DFT results

In2CaTeS3 in No. 5 by r²SCAN -> reciprocal of the direction-averaged inverse hole effective mass 1.070 mₑ
Nb2PtNi in P4/mmm by LDA -> near-Fermi-level density of states (DOS, window half-width ≈ 0.4 eV) 0.744 states/eV per atom
BiCoLa3 in No. 140, Sn_Bi, site fraction 1/6 by HSE -> energy of substitution 0.26 eV
ordered Cs0.5Li0.5Cl in No. 129, Te_Cl (6-fold site), site fraction 1/16 by r2SCAN+D4 -> total spin moment per cell 1 Bohr magnetons, maximum atom-resolved spin moment 0.516 Bohr magnetons
ordered Ta0.5Nb0.5N in No. 44 by LDA -> calculated largest eigenvalue gap in the neighborhood of the Fermi level 0.376 eV, calculated energy of the lowest unoccupied state relative to the highest occupied state 0.376 eV
VLaN2 in No. 144, O_N, site fraction 1/18 by LDA -> near-Fermi-level density of states (DOS, window half-width ≈ 0.4 eV) 0.611 states/eV per atom
In2Rh3Mg in No. 164, (10-10) surface plane, 7.7 Å thick film by HSE (remark: doubtful) -> E_vac − E_F 4.26 eV
In8RhSc2 in No. 123, neutral V_In (site 3 of 3), 33-site supercell by r²SCAN -> near-Fermi-level density of states (DOS, window half-width ≈ 0.4 eV) 0.377 states/eV per atom